compound  system  theory  remark  deformation energy of the surface [eV]  deformation energy of the adsorbate [eV]  interaction energy of the deformed adsorbate and surface [eV]  nonlocal dispersion term of the adsorption energy [eV]  zero-point energy change on adsorption [eV]  highest harmonic wavenumber of the adsorbate [cm-1]
SiHCl3 adsorbed on bare Ir(111)  coverage 0.98 per nm², intact  r²SCAN+rVV10  partly dissociated, with a bond stretched by over 18%; at best metastable, as a reacted form is lower in r2SCAN+rVV10  0.23  4.35  -6.15  -0.70  -0.02  2236